| Crystal | Space group | Case | Functional | Remark | Result |
|---|---|---|---|---|---|
| Al(N(CH₃)₂)Cl₂ adsorbed on Al/Sc-terminated Al₃Sc(111) | - | - | r2SCAN+rVV10//rev-vdW-DF2 | the same calculation in rev-vdW-DF2 missed its lab check | ΔE_ads (negative for stable adsorption) -2.13 eV; formation energy w.r.t. Al(s) + CH₄(g) + NH₃(g) + HCl(g) + H₂(g) -2.50 eV |
| transition state of the gas-phase insertion Pt(CH3)2(cod) + SiF2 → Pt(SiF2CH3)(CH3)(cod) | - | singlet path; cod: 1,5-cyclooctadiene | ωB97X-D3(BJ) | - | imaginary frequency magnitude 224 1/cm; sum of Hirshfeld charges on the atoms of the first reactant 0.11 e |
| the reaction SiH3I* → SiH3* + I* on Si-terminated PtSi(011) (axes b < a < c) | - | - | optB88-vdW//rev-vdW-DF2 | the same calculation in rev-vdW-DF2 missed its lab check | activation energy (E_a) relative to the adsorbed reactant state 0.14 eV; E_a,app (from the gas-phase reactant) -0.38 eV |
| gas-phase Zr(NCO)₄ fragmentation yielding Zr(NCO)₃ and NCO | - | - | ωB97M-V//ωB97X-D3(BJ) | not checked against measurements | dissociation energy at 0 K 5.10 eV |
| Hf₀.₅Zr₀.₅O₂:Sr (3.12 cat%) in the monoclinic P21/c phase with compensating V_O on 1.56% of sites | - | epitaxially strained to the (111) plane of the polar phase at +3% biaxial strain, in its own lowest-energy orientation, single Zr₁₆Hf₁₅SrO₆₃ SQS | r2SCAN+rVV10 | - | mean net Bader charge of Sr 1.59 e; mean net Bader charge of Hf 2.72 e; mean net Bader charge of Zr 2.68 e; mean net Bader charge of O -1.35 e |
| adsorbed AlH₂(CH₂CHCH₂) on Al/Ni-terminated NiAl(110) | - | - | rev-vdW-DF2 | - | ΔZPE of adsorption 0.05 eV; Bader net charge Q_ads 0.02 e; adsorption-induced work function shift Δφ for a surface area of 0.94 nm² per adsorbate -0.44 eV; highest harmonic wavenumber of the adsorbate 3128 1/cm |
| α-Al₂O₃ | R3̄c, no. 167 | C at the Al position (C_Al), q = 0, 1 unpaired e⁻, off-site C, n_def = 1 × 10²⁰ cm⁻³ | PBEsol (partly with r2SCAN force constants) + T-matrix and Boltzmann transport | the same calculation in r2SCAN missed its lab check; leaves out scattering by the defect's spin or reorientation | mean phonon-defect scattering rate at 2 THz (force-constant perturbation only) 0.54 ns⁻¹; mean phonon-defect scattering rate at 3 THz (force-constant perturbation only) 2.9 ns⁻¹; mean phonon-defect scattering rate at 4 THz (force-constant perturbation only) 11 ns⁻¹; mean phonon-defect scattering rate at 6 THz (force-constant perturbation only) 110 ns⁻¹; mean phonon-defect scattering rate at 8 THz (force-constant perturbation only) 140 ns⁻¹; mean phonon-defect scattering rate at 12 THz (force-constant perturbation only) 170 ns⁻¹ |
| bare Ru(0001) | - | dichlorobis(cyclopentadienyl)hafnium adsorbed on a full inhibitor layer of acetylacetone (enol) (bound by Hacac → C5H7O2* + ½ H2; 2.5 per nm²), 1.57 nm² cell | optB88-vdW//r2SCAN+rVV10 | not checked against measurements | E_ads of the molecule (negative = bound) -1.12 eV |